{"compound": "PtPd2Co", "space_group": "#10", "method": "optB88-vdW", "net magnetic moment μ [Bohr magnetons per atom]": 0.70}